{"compound": "rock-salt CsF", "method": "PBEsol", "shear modulus (Hill average) [GPa]": 10.95, "Young's modulus (Hill average) [GPa]": 28.82, "elastic constant C11 [GPa]": 50.46, "elastic constant C12 [GPa]": 13.89, "elastic constant C44 [GPa]": 7.67, "measured": "shear modulus 9.61 GPa (NaCl structure, polycrystal, 298 K, Voigt-Reuss-Hill average of single-crystal constants, from single-crystal elastic constants), Young's modulus 25.41 GPa (NaCl structure, polycrystal, 298 K, Voigt-Reuss-Hill average of single-crystal constants, from single-crystal elastic constants), C11 44.06 GPa (NaCl structure, single crystal, 298 K, adiabatic, ultrasonic), C12 15.4 GPa (rocksalt), C44 7.58 GPa (rocksalt)"}